Calculated properties

We ran DFT (r2SCAN) on the (40-1) surface of La4Pd10In21 (C2/m) (ending in In over LaIn) and found that its change in distance of the outermost In atoms from the slab midplane on relaxation is -0.27 Å.
When the (100) orthorhombic cadmium diphosphide surface (terminated by Cd over P) is calculated with DFT (r2SCAN), the change in distance of the outermost Cd atoms from the slab midplane on relaxation is -0.42 Å.
We ran DFT (r2SCAN) on the (001) PuSn2 surface (I41/amd, #141) (terminated by Sn over Pu) and found that its change in distance of the outermost Sn atoms from the slab midplane on relaxation is -0.16 Å.
We ran DFT (r2SCAN) on the (101) Pd2Be surface (I4/mmm, #139) (terminated by a half layer of Be over Pd) and found that its change in distance of the outermost Be atoms from the slab midplane on relaxation is -0.38 Å.
When the (011) Ga(SO4)F surface (P-1, #2) (terminated by O over S) is calculated with DFT (r2SCAN), the change in distance of the outermost O atoms from the slab midplane on relaxation is 0.11 Å.
When a (101)-oriented surface of behierite (tantalum orthoborate) (terminated by BO over O) is calculated with DFT (r2SCAN), the change in distance of the outermost O atoms from the slab midplane on relaxation is -0.01 Å and the change in distance of the outermost B atoms from the slab midplane on relaxation is -0.36 Å.
We ran r2SCAN+rVV10 on the (0001) surface of 1T-TaS2 (P-3m1) (ending in S over Ta) and found that its change in distance of the outermost S atoms from the slab midplane on relaxation is 0.02 Å.
We ran DFT (r2SCAN) on the (0001) surface of Ca9Sn3N2 (P-3m1) (ending in Sn over 3 Ca) and found that its change in distance of the outermost Sn atoms from the slab midplane on relaxation is -0.05 Å.